Calculated properties

Q: What does PBEsol give for the ordered AlAs₀.₆Sb₀.₄(010) surface (space group Cm) (8.3 Å film)?
A: The electron affinity is 4.31 eV.

Task: estimate the optB86b-vdW result for a 2D slab of Mo₃S₅Te (space group Cm) (2 layers) (remark: doubtful).
Answer: electron affinity 3.80 eV

Q: What does optB86b-vdW give for the RbTlI₂(10-10) surface (space group R-3m) (8.7 Å film)?
A: The electron affinity is 2.89 eV.

Q: What does HSE12 give for the Rb₂CaSn₂Se₄(010) surface (space group C2/m) (6.2 Å film) (remark: doubtful: the cell's symmetry or starting geometry may have kept it from a lower structure)?
A: The electron affinity is 2.52 eV.

Task: estimate the r2SCAN+rVV10 result for the Tl₄InI₅(010) surface (space group Immm) (6.9 Å film).
Answer: electron affinity 2.32 eV

Task: estimate the r2SCAN+D3(BJ) result for a 2D slab of InSiTe₃ (space group C2/m) (1 layer).
Answer: electron affinity 4.35 eV

Q: What does r2SCAN give for a sheet of SnPtSe4?
A: The electron affinity is 4.72 eV.

Task: estimate the r2SCAN result for V_O⁰ in a sheet of CuAsO₂ (32-atom cell) (remark: doubtful).
Answer: electron affinity 2.56 eV

Task: estimate the PBEsol result for the (0001) surface of BiAs3 (space group R-3m) (3.7 Å film).
Answer: electron affinity 4.43 eV

Task: estimate the AM05 result for the LaLuO₃(11-20) surface (space group P3m1) (3.7 Å film).
Answer: electron affinity 0.90 eV

Task: estimate the r2SCAN result for the (11-20) surface of CsScCdCl6 (space group P312) (10.0 Å film).
Answer: electron affinity 3.93 eV

Q: What does r2SCAN give for the VNbO₄(100) surface (space group P-42₁m) (9.4 Å film)?
A: The electron affinity is 5.10 eV.